DFT results

r²SCAN on r²SCAN+rVV10 geometries predicts that a C atom (in CHCl2HfO2; bonded to H and 2 O) of the adsorbed product of the step O-HfCl3* + HCOOH → O-HfCl2(O2CH)* + HCl (earlier: HfCl4 binds at O-H and loses Cl as HCl) on hydroxylated α-cristobalite SiO2(101) (single silanols, 4.9 OH/nm²) (adsorbed at a surface density of 0.61 × 10¹⁴ per cm²) (remark: the product may have lower forms; less sure, as electrons probably drifted into a level that the hole pulls down) has a Bader charge of C (with the core hole, counting its charge) of 0.48 e and an adsorbate's gain of Bader electrons with the core hole (which overstates the charge transfer) of 0.16. r²SCAN on r²SCAN+rVV10 geometries predicts that a C atom (bonded to 3 H and S) of intact adsorbed MeSH on a-Al2O3 (7.2 OH/nm²) (adsorbed at a surface density of 0.90 × 10¹⁴ per cm²) (remark: one small patch, and a learned potential made the glass; the surface is metastable, as it has a lower form) has a Bader charge of C (ground state) of -0.14 e, a Bader charge of C (with the core hole, counting its charge) of -1.14 e and an adsorbate's gain of Bader electrons with the core hole (which overstates the charge transfer) of 0.11. r²SCAN on r²SCAN+rVV10 geometries predicts that a C atom (bonded to 2 H and O, and to Ru of the surface) of intact adsorbed HCHO on bare Ru(0001) (coverage 0.99 per nm²) has a Bader charge of C (ground state) of 0.31 e, a Bader charge of C (with the core hole, counting its charge) of -0.56 e and an adsorbate's gain of Bader electrons with the core hole (which overstates the charge transfer) of 0.78. r²SCAN on r²SCAN+rVV10 geometries predicts that a C atom (in C6H16HfN2; bonded to 2 H, N and C; one of 2 alike) of the adsorbed product of the step O-H* + O-Hf(NEtMe)3* → (O)2Hf(NEtMe)2* + HNEtMe (earlier: Hf(NEtMe)4 binds at O-H and loses NEtMe as HNEtMe) on OH-terminated m-HfO2(001) (7.6 bridging OH nm⁻²) (adsorbed at a surface density of 0.95 × 10¹⁴ per cm²) (remark: the product may have lower forms) has a Bader charge of C (ground state) of 0.42 e, a Bader charge of C (with the core hole, counting its charge) of -0.74 e and an adsorbate's gain of Bader electrons with the core hole (which overstates the charge transfer) of 0.17.